Calculated properties

## NbRuCoAl (space group #47)
LDA results
remark: without LO-TO splitting
highest-frequency Γ mode without LO–TO splitting: 380 cm^-1

## Au3Bi3Te5Se (space group #8)
PET-OMAD-S (machine-learned potential) results
lowest ω_opt(Γ) (< 0 if imaginary): 30.95 cm^-1

## scheelite-type calcium molybdate (space group #88), strained +6.75% in shear between [110] and [001]
vdW-DF2 results
electron band mass: 2.66 m_e

## Ti5N4 (space group R-3m)
r²SCAN results
heat of formation: -1.8 eV/atom

## Te2Se (space group #186), Cmc2₁ starting structure
r²SCAN results
remark: doubtful: it includes the strain energy of another functional's geometry
heat of formation: 0.0 eV/atom

## Ti3TaC2N2 (space group #166), under biaxial strain of +1.5% in the (10-10) plane
GGA-PBEsol results
strain perpendicular to the (10-10) plane: -0.846 %

## AlGa5N5As (space group #156)
rev-vdW-DF2 results
calculated band gap: 0.0 eV

## NbCu (space group #129)
PBEsol+DMFT results
maximum PM-phase persistent d-shell moment: 0.192 μB
largest instantaneous d-electron local moment: 1.766 μB
QP mass enhancement: 1.149

## Cs2KPb2Cl8 (space group #2)
AM05 results
remark: doubtful: the average over energy may be far from the value at the Fermi level itself, and can even change the other way
electronic DOS in a window of about ±0.4 eV centered on the Fermi energy: 0.321 states/eV per atom

## NiAlCl6 (space group C2/m)
PBEsol+SOC results
total magnetic moment per atom: 0.1 μB per atom

## Ti6Ge2Pt (space group #189)
GGA-PBEsol results
lowest ω_opt(Γ) (< 0 if imaginary): 108.8 cm^-1

## Al2W2O7 (space group #12), at a pressure of 10 GPa
HSE03 results
cell volume per atom: 10 Å³ per atom